First-principles data

According to DFT (PBE), Nb_{Mo} in W-Mo compound WMo (Cmmm, orthorhombic) (25% Nb-doped) has an electronic density of states near the Fermi level (within about 0.4 eV) of 0.500 states/eV per atom.

At the HSE03 level, Sn3GeO8 (Immm, orthorhombic) shows a theoretical largest spacing between adjacent energy levels near the Fermi level of 2.420 eV and a theoretical HOMO-LUMO gap of 2.420 eV.

At the PET-OMat-S+D3(BJ) (machine-learned potential) level, Ti_{Al} in yttrium aluminum nitride YAl2N3 (P-3m1, trigonal) (1 of 8 replaced) shows a ΔE_sub of -0.89 eV.

At the HSE06@PBE level, the (110) surface of zincblende GaN (7.9 Å thick) shows a theoretical lowest direct band-gap energy E_dir of 2.830 eV. In the lab, bulk GaN (cubic, F-43m) shows a band gap of 3.3 eV.